SrCa3O4 (Pm-3m, no. 221), nitrogen substitutional on oxygen (N_O), crystallographic site 1b, atomic coordinates (0.5, 0.5, 0.5)
functional: r²SCAN with HSE06 band edges
donor level (+/0) above Ev: 0.92 eV
donor level (+/0) below Ec: 4.11 eV
acceptor level (0/-) above Ev: 2.12 eV
acceptor level (0/-) below Ec: 2.91 eV

Sr4BiI5 (C2/m, no. 12), oxygen substitutional on bismuth (O_Bi)
functional: r²SCAN+rVV10 with HSE06 band edges
donor level (+/0) above Ev: 0.77 eV
donor level (+/0) below Ec: 1.21 eV
acceptor level (0/-) above Ev: 1.89 eV
acceptor level (0/-) below Ec: 0.10 eV

SrSi7P10 (P1, no. 1), vacancy on the phosphorus sublattice (V_P), at (0.55, 0.16, 0.91), Wyckoff 1a
functional: hybrid DFT (HSE06)
donor level (+/0) above Ev: 0.88 eV
donor level (+/0) below Ec: 0.48 eV
acceptor level (0/-) above Ev: 1.15 eV
acceptor level (0/-) below Ec: 0.21 eV

Cu2InAlSe4 (I-4, no. 82), tin substitutional on indium (Sn_In)
functional: DD-RSH-CAM
donor level (+/0) above Ev: 1.49 eV
donor level (+/0) below Ec: 0.54 eV
acceptor level (0/-) above Ev: 1.80 eV
acceptor level (0/-) below Ec: 0.24 eV

sulvanite Cu3NbS4 (P-43m), interstitial H
functional: hybrid DFT (HSE06)
remark: further charges may be stable
transition level (+/-) above Ev: 1.62 eV
transition level (+/-) below Ec: 1.01 eV

Ba2TiO4 (barium orthotitanate) (P2_1/c, no. 14), interstitial titanium (Ti_i)
functional: r²SCAN with HSE06 band edges
donor level (+/0) above Ev: 4.75 eV
donor level (+/0) below Ec: 0.99 eV
acceptor level (0/-) above Ev: 4.95 eV
acceptor level (0/-) below Ec: 0.78 eV
double acceptor level (-/2-) above Ev: 5.45 eV
double acceptor level (-/2-) below Ec: 0.29 eV

SrBi6O4(PO4)4 (P-1, no. 2), nitrogen substitutional on oxygen (N_O), crystallographic site 2i, (x, y, z) = (0.32, 0.91, 0.9)
functional: hybrid DFT (HSE06)
remark: further charges may be stable
transition level (3+/-) above Ev: 1.65 eV
transition level (3+/-) below Ec: 3.28 eV

C-type yttria, silicon-silicon pair (Si_Y–Si_Y)
functional: DFT (r2SCAN)
remark: the host may rearrange around Si_Y–Si_Y(0)
transition level (2+/0) above Ev: 3.76 eV

AlN (aluminum nitride), zirconium-boron pair (Zr_Al–B_Al)
functional: PBE0
double donor level (2+/+) above Ev: 0.61 eV
donor level (+/0) above Ev: 4.70 eV
acceptor level (0/-) above Ev: 5.41 eV

quartz (silica) (P3_221, no. 154), potassium-sulfur pair (K_i–S_O)
functional: DFT (r2SCAN)
remark: S_O–K_i(+1) is lower with its parts further apart; the host may rearrange around S_O–K_i(-1)
transition level (+/-) above Ev: 5.42 eV

Cd4SeS3 (R3m, no. 160), fluorine substitutional on selenium (F_Se)
functional: DD-RSH-CAM
remark: further charges may be stable
transition level (+/-) above Ev: 2.19 eV
transition level (+/-) below Ec: 0.03 eV

SrAl2O4 (strontium aluminate) (P2_1, no. 4), chromium substitutional on aluminum (Cr_Al), at (0.22, 0.32, 0.71), Wyckoff 2a
functional: r²SCAN with HSE06 band edges
triple donor level (3+/2+) above Ev: 0.17 eV
triple donor level (3+/2+) below Ec: 5.79 eV
double donor level (2+/+) above Ev: 1.33 eV
double donor level (2+/+) below Ec: 4.63 eV
donor level (+/0) above Ev: 3.70 eV
donor level (+/0) below Ec: 2.25 eV

ZnAlON (Pmc2_1, no. 26), oxygen on the nitrogen site (O_N)
functional: hybrid DFT (HSE06)
donor level (+/0) above Ev: 3.40 eV
donor level (+/0) below Ec: 0.05 eV

BN (boron nitride) (F-43m, no. 216), vacancy-magnesium pair (V_B–Mg_B)
functional: PBE0
remark: Mg_B–v_B(-4) may not be converged; Mg_B–v_B can rearrange into a lower defect
transition level (3-/4-) above Ev: 5.43 eV

α-quartz GeO2 (P3121), F on O's site next to a vacancy of Ge
functional: DFT (r2SCAN)
remark: a lower state of F_O–v_Ge(+2) may be missing; F_O–v_Ge(+1) can rearrange into a lower defect; F_O–v_Ge can rearrange into a lower defect
double donor level (2+/+) above Ev: 1.02 eV

SiS2-type beryllium iodide, vacancy on the iodine sublattice (V_I)
functional: DD-RSH-CAM
donor level (+/0) above Ev: 3.23 eV
donor level (+/0) below Ec: 2.65 eV
acceptor level (0/-) above Ev: 4.10 eV
acceptor level (0/-) below Ec: 1.79 eV